First-principles data

| Crystal | Space group | Case | Theory | Remark | net reaction energy per atom removed [eV] |
|---|---|---|---|---|---|
| crystalline LaCl3 | P63/m | etch reaction LaCl3(s) + PEt3(g) → LaCl3(PEt3)(g) | ωB97M-V//r2SCAN+rVV10 | only r2SCAN+rVV10 has a lab check's verdict | 2.44 |
| GaF3(01-12) at its fivefold site | - | reaction Ga* + 3 F* + NMe3(g) → Ga vacancy + GaF3(NMe3)(g) at a top Ga atom (originally bonded to 5 F), 2.01 nm² cell | r2SCAN+rVV10 | not checked against measurements | 2.72 |
| ZnF2(110) | - | reaction Zn* + 2 F* + Hacnac(g) → Zn vacancy + ZnF(acnac)(g) + HF(g) (acnac = 4-iminopent-2-en-2-olate) at a top Zn atom (originally bonded to 5 F), 1.65 nm² surface cell | RPBE//r2SCAN+rVV10 | r2SCAN+rVV10 missed its lab check on which materials etch | 1.51 |
| MgF2(110) | - | reaction Mg* + 2 F* + en(g) → Mg vacancy + MgF2(en)(g) (en = ethylenediamine) at a top Mg atom (originally bonded to 5 F), 1.58 nm² surface cell | r2SCAN+rVV10 | not checked against measurements | 4.06 |
| bulk ScF3 | Pm-3m | etch reaction ScF3(s) + 2 H2O(g) → ScF(OH)2(g) + 2 HF(g) | RPBE//r2SCAN+rVV10 | only r2SCAN+rVV10 has a lab check's verdict | 3.76 |
| fluorine-terminated rutile SnO2(110) at 9.3 F nm⁻² | - | reaction Sn* + 4 F* + N2H4(g) → Sn vacancy + SnF4(N2H4)(g) at a top Sn atom (originally bonded to 5 O and 1 F), 1.29 nm² surface cell | rev-vdW-DF2//r2SCAN+rVV10 | not checked against measurements; sensitive to the slab's thickness | 3.40 |
| fluorinated monoclinic ZrO2(-111), with 18.0 F per nm² | - | reaction Zr* + 4 F* + 3 CH3SH(g) → Zr vacancy + ZrF(SCH3)3(g) + 3 HF(g) at a top Zr atom (originally bonded to 6 F; already out on the surface, 6.4 Å from its lattice site), in a rebuilt form of the surface, 1.33 nm² cell | ωB97M-V//r2SCAN+rVV10 | r2SCAN+rVV10 missed its lab check on which materials etch; the surface has many rebuilt forms, and lower ones may exist; the surface is metastable, as it has a lower form | 5.39 |
| crystalline CuCl | F-43m | etch reaction CuCl(s) + N2H4(g) → CuCl(N2H4)(g) | r2SCAN+rVV10 | - | 0.60 |
| (110) surface of α-PdCl2 | - | reaction Pd* + 2 Cl* + 2 N2H4(g) → Pd vacancy + PdCl2(N2H4)2(g) at a top Pd atom (originally bonded to 4 Cl), 1.55 nm² surface cell | r2SCAN+rVV10 | not checked against measurements | 1.07 |
| sixfold-coordinated site on the α-AlF3 (01-12) surface | - | reaction Al* + 3 F* + 3 Hacnac(g) → Al vacancy + Al(acnac)3(g) + 3 HF(g) (acnac = 4-iminopent-2-en-2-olate) at a top Al atom (originally bonded to 6 F), 1.92 nm² surface cell | HSE06-D3(BJ)//r2SCAN+rVV10 | r2SCAN+rVV10 missed its lab check on which materials etch | 4.85 |
| bulk ZrF4 | C2/c | etch reaction ZrF4(s) + 4 CH3COOH(g) → Zr(CH3COO)4(g) + 4 HF(g) | ωB97M-V//r2SCAN+rVV10 | only r2SCAN+rVV10 has a lab check's verdict | 2.95 |
| bulk CuCl2 | C2/m | etch reaction CuCl2(s) + 2 NH3(g) → Cu(NH2)2(g) + 2 HCl(g) | rev-vdW-DF2//r2SCAN+rVV10 | only r2SCAN+rVV10 has a lab check's verdict | 2.88 |